ordered Ge0.6Si0.4 [R3m] (-0.8% (0001) biaxial strain) was studied in GFN1-xTB (tight binding), where its V/N equals 23 A^3/atom.

Within PET-OMat-S (machine-learned potential), CrTiCN [R3m] is found to have a V/N of 9 A^3/atom.